We ran r²SCAN on C14GeHf21Sb10Sn3Tl (R3, #146) and found that its crystal density is 9.16 g/cm3, its cohesive energy is 6.40 eV atom⁻¹ and its N(E_F) is 0.199 per eV per atom. When AlO3Pr (Pm-3m, #221) is calculated with r²SCAN, the crystal density is 6.72 g/cm3 and the energy above the lowest-energy combination of other phases is 11 meV per atom. When Lu2O15Ti6 (Cmmm, #65) is calculated with HSE06, the crystal density is 5.51 g/cm3 and the energy above the lowest-energy combination of other phases is 188 meV per atom. We ran r²SCAN on Ru3ZnAl5 (Fdd2) and found that its crystal density is 6.78 g/cm3, its energy above the lowest-energy combination of other phases is 63 meV per atom, its cohesive energy is 4.88 eV atom⁻¹ and its N(E_F) is 0.47 per eV per atom. When CsBa4Si5 (Cmcm) is calculated with r2SCAN+rVV10, the crystal density is 3.83 g/cm3, the energy above the lowest-energy combination of other phases is 39 meV per atom, the cohesive energy is 3.82 eV atom⁻¹ and the N(E_F) is 0.60 per eV per atom. We ran r²SCAN on Al5AsO10 (Pmn2_1, #31) and found that its crystal density is 3.30 g/cm3 and its energy above the lowest-energy combination of other phases is 29 meV per atom. When CsAgTe (P-1) is calculated with r2SCAN+rVV10, the crystal density is 5.29 g/cm3, the energy above the lowest-energy combination of other phases is 23 meV per atom and the cohesive energy is 2.89 eV atom⁻¹. When In2O5Ti (Cmcm, #63) is calculated with r2SCAN+rVV10, the crystal density is 5.60 g/cm3, the energy above the lowest-energy combination of other phases is 82 meV per atom and the cohesive energy is 5.44 eV atom⁻¹. Measurements on In2O5Ti (Pnma) find a density of 6280 kg/m³. When Al14BCo16Si (Amm2, #38) is calculated with r²SCAN, the crystal density is 6.38 g/cm3, the energy above the lowest-energy combination of other phases is 50 meV per atom, the cohesive energy is 4.75 eV atom⁻¹ and the N(E_F) is 0.26 per eV per atom. When Tl6W2TeO18 (P321) is calculated with r2SCAN+rVV10, the crystal density is 9.35 g/cm3, the energy above the lowest-energy combination of other phases is 45 meV per atom and the cohesive energy is 4.46 eV atom⁻¹. We ran r²SCAN on H4LiY (P2/c, #13) and found that its crystal density is 2.56 g/cm3, its energy above the lowest-energy combination of other phases is 103 meV per atom and its cohesive energy is 3.04 eV atom⁻¹. When Ba12Ga3O4 (Im-3, #204) is calculated with r2SCAN+rVV10, the crystal density is 5.03 g/cm3, the energy above the lowest-energy combination of other phases is 23 meV per atom, the cohesive energy is 3.83 eV atom⁻¹ and the N(E_F) is 0.44 per eV per atom. We ran r2SCAN+rVV10 on DyNaO2 (I4_1/amd, #141) and found that its crystal density is 6.78 g/cm3 and its energy above the lowest-energy combination of other phases is -127 meV per atom. We ran r2SCAN+D4 on AsS2SbSe (P2_1/c, #14) and found that its crystal density is 4.31 g/cm3. When BBiO3 (P2_12_12_1, #19) is calculated with r²SCAN, the crystal density is 6.86 g/cm3, the energy above the lowest-energy combination of other phases is 17 meV per atom and the cohesive energy is 5.37 eV atom⁻¹. We ran r²SCAN on As3GeRh4 (Pm, #6) and found that its crystal density is 9.53 g/cm3, its energy above the lowest-energy combination of other phases is 7 meV per atom, its cohesive energy is 4.84 eV atom⁻¹ and its N(E_F) is 0.40 per eV per atom. When Ga2Hf3Os4 (I4/mmm, #139) is calculated with r²SCAN, the crystal density is 16.46 g/cm3, the energy above the lowest-energy combination of other phases is -1 meV per atom, the cohesive energy is 6.96 eV atom⁻¹ and the N(E_F) is 0.05 per eV per atom. When Ba2O6SnTi (Fm-3m, #225) is calculated with r²SCAN, the crystal density is 6.65 g/cm3, the energy above the lowest-energy combination of other phases is -2 meV per atom and the cohesive energy is 5.84 eV atom⁻¹. When Ca3O13Sr2V3 (P-1, #2) is calculated with r2SCAN+U, the crystal density is 3.68 g/cm3 and the energy above the lowest-energy combination of other phases is 3 meV per atom. When Pt9Rh24Ta7 (P-6m2, #187) (NSP calculation) is calculated with r²SCAN, the crystal density is 15.63 g/cm3, the cohesive energy is 6.40 eV atom⁻¹ and the N(E_F) is 0.926 per eV per atom. We ran r²SCAN on Ba3O9Ru2 (R-3c, #167) and found that its crystal density is 6.26 g/cm3, its energy above the lowest-energy combination of other phases is -18 meV per atom, its cohesive energy is 5.20 eV atom⁻¹ and its N(E_F) is 0.48 per eV per atom. When Te4Zn2Zr (R-3m, #166) is calculated with r²SCAN, the crystal density is 5.51 g/cm3, the energy above the lowest-energy combination of other phases is 142 meV per atom, the cohesive energy is 3.16 eV atom⁻¹ and the N(E_F) is 0.35 per eV per atom. We ran r²SCAN on NiPd2Te2 (C2, #5) and found that its crystal density is 8.66 g/cm3, its energy above the lowest-energy combination of other phases is 24 meV per atom, its cohesive energy is 3.77 eV atom⁻¹ and its N(E_F) is 0.37 per eV per atom. We ran r2SCAN+rVV10 on BaTe4Tm2 (Pnma, #62) and found that its crystal density is 6.82 g/cm3 and its energy above the lowest-energy combination of other phases is -43 meV per atom.